Calculated properties

Within RPBE//rev-vdW-DF2, CH3CH2I* → CH3CHI* + H* on Ru(0001) with 2.9 trimethylenemethane units per nm² preadsorbed (1.02 nm² cell, tmm: trimethylenemethane) (remark: further bonds break past the saddle) is found to have an E_a of the reverse step, with the products adsorbed apart as the reference of 0.91 eV and a saddle-point energy with respect to the gaseous reactant of 3.12 eV.

Sb on Ga's site in zinc-blende GaSb (F-43m) (in its lowest form at each charge) was studied in HSE06 (remark: not checked against measurements), where its Ω_rel for q = +1 with E_F at the valence-band maximum equals 21.2 Å³, its relaxation volume in charge state +1 with the Fermi level at the conduction band minimum equals 45.8 Å³, its ∂E^f/∂ε_biax, (001) plane, tensile ε > 0, q = +1, E_F = VBM equals -82 meV/% and its first derivative of the defect formation energy with respect to tensile strain, [110] uniaxial stress, q = +1, Fermi level pinned at the top of the valence band equals -40 meV/%.

Substitutional Au neighboring a vanadium interstitial in diamond cubic Si (Fd-3m) (charge -1, spin 3/2, about C3v symmetry, nucleus: Si with 4 Si at 2.35 to 2.36 Å, 6.09 Å from the atom with the most spin, mean of 6 alike) was studied in PBEsol on HSE06 geometries (remark: sensitive to the k-mesh), where its local spin population from Voronoi analysis equals -0.002 electrons.

Within rev-vdW-DF2, the reaction chd* → cyclo[CH2CHCHCHCHCH]* + H* on Rh(111) precovered with 1.9 (Cp) per nm² (1.57 nm² cell, chd: 1,3-cyclohexadiene) (remark: this method missed its lab check on clean surfaces' barriers; any barrier to entering the layer is left out) is found to have a saddle-point energy with respect to the gaseous reactant of -1.81 eV.

Within LAK with a full core hole on r2SCAN geometries, an O atom (neighbours Zn at 1.98 Å (which has 4 O), In at 2.08 Å (5 O), In at 2.13 Å (5 O), In at 2.54 Å (4 O); 3.09 Å from the defect) at an O vacancy (charge 0; the missing O was bonded to 3 In; nearest metals In at 1.9 Å, In at 2.0 Å, In at 2.1 Å, Zn at 2.9 Å and Ga at 3.4 Å) in a-InGaZnO4 (cooling rate 3 K/ps) (remark: such values missed their lab check; a learned potential made the glass) is found to have an E_onset(with defect) − E_onset(without defect) for the same atom's O K-edge absorption of -0.70 eV and an O K-edge absorption centroid shift relative to the same atom without the defect of 0.01 eV.

Within DD-r2SCAN, a F dopant on an O site in cubic Y2O3 (Ia-3) (net spin 1 μB at charge 0 and 0 μB at charge -1, in a metastable form at charge 0) (remark: it has rearranged away from the named sites) is found to have a (0/−) thermodynamic transition level above the valence band edge of 5.46 eV and a (0/−) thermodynamic transition level below the conduction band edge of 1.35 eV.

Within RPBE ΔSCF on r2SCAN+rVV10 geometries, a C atom (in C2H5N; bonded to 3 H and N) of reacted SiMe2(NMe2)2 (split into C4H12NSi (on Ta), C2H5N (on Ta) and H (on Ta)) on Ta(110) (clean surface) (coverage 0.81 per nm²) (remark: not checked against measurements; other products may be lower) is found to have a work-function-corrected C 1s BE shift (adsorbate-free surface Φ added) relative to C bonded to 3 H and N in gas-phase Me2Si(NMe2)2 of -0.74 eV.

Within ωB97X-D3(BJ), the gas-phase reaction Sn(CH3O)Cl3 + CH3OH → Sn(CH3O)2Cl2 + HCl is found to have a new Sn–O bond length in the first product of 1.92 Å, a MBO(Sn–O) for the new bond in the first product of 0.97, a q_Sn (Hirshfeld, product 1) of 0.69 e, a distance between the newly bonded H and Cl atoms in the second product of 1.28 Å and a Mayer bond order of the new H-Cl bond in the second product of 0.99.

HCOOH* dissociation to CHOH* and O* on Ir(111) with 1.9 preadsorbed methylcyclopentadienyl groups per nm² (1.61 nm² cell) was studied in harmonic transition-state theory on RPBE//rev-vdW-DF2 (remark: any barrier to entering the layer is left out), where its log10 of the reactive uptake coefficient at 300 °C, excluding site blocking by the layer equals -15.5.

Within rev-vdW-DF2, the reaction NiCp(NO)* → Ni(Cp)* + NO* on Al/Ni-terminated NiAl(110) precovered with 12.8 Al per nm² (0.94 nm² cell) (remark: this method missed its lab check on clean surfaces' barriers; the surface itself rearranges) is found to have a transition-state energy relative to the adsorbed reactant of 0.75 eV and a saddle-point energy with respect to the gaseous reactant of -2.55 eV.

Within PBEsol, random substitution of yttrium by aluminum in Al3 Y1 (P63/mmc) (6.2 per 100 lattice sites, or 25% of the Y sites) is found to have a root-mean-square displacement of atoms from their ideal lattice positions of 0.19 Å and a maximum principal strain across cells, referenced to the volume-matched perfect crystal, with an uncertainty of up to 2 percentage points of 2.9 %.

Within HSE06+rVV10 on r2SCAN+rVV10 geometries, one K atom on a free-standing 1H-MoSe2 sheet with a MoSe3 vacancy complex cut from the top side, three Se neighbours of the missing Mo being absent (remark: not checked against measurements) is found to have an out-of-plane diffusion barrier across the sheet from the top side, from the landing site of 2.31 eV and a through-sheet diffusion barrier from below, starting at the landing site of 2.40 eV.